Calculated properties

Ca2MgSi2O7 (P21/c), (100) surface, ending in half a plane of O over Ca, from the bulk band edges; DFT (r2SCAN); electron affinity χ 1.0 eV
Sr3IrO6 (R-3, rhombohedral), (01-12) slab, Sr-terminated, with 2 O, Sr and 2 O beneath, from the bulk band edges; hybrid DFT (HSE06); electron affinity χ 2.5 eV